First-principles data

bond-breaking step HCOOH* → COOH* + H* on chlorine-precovered rhodium (211), 5.6 Cl nm⁻², 1.07 nm² surface supercell | harmonic transition-state theory on r2SCAN+rVV10//rev-vdW-DF2 (remark: the same calculation in rev-vdW-DF2 missed its lab check on clean surfaces' barriers; the barrier may be too high, as the path starts above the reactants' lowest state; the slab's lower magnetic state isn't used) | log10(kf/s⁻¹) at 200 °C: 6.9 | log10(kf/s⁻¹) at 300 °C: 7.8 | log10(kf/s⁻¹) at 400 °C: 8.4
the reaction CH3CH2OH* → CH2CH2OH* + H* on Ir(111) precovered with 7.8 CO per nm², 1.03 nm² cell | harmonic transition-state theory on optB88-vdW//rev-vdW-DF2 (remark: the same calculation in rev-vdW-DF2 missed its lab check on clean surfaces' barriers; the layer rearranges into a higher form than its reference, and a lower one may exist; the barrier may be too high, as the path starts above the reactants' lowest state) | log10(kf/s⁻¹) at 200 °C: -1.0 | log10(kf/s⁻¹) at 300 °C: 1.3 | log10(kf/s⁻¹) at 400 °C: 2.8 | log10 of the reverse reaction rate per site in s⁻¹ at unit coverages and 300 °C: 6.2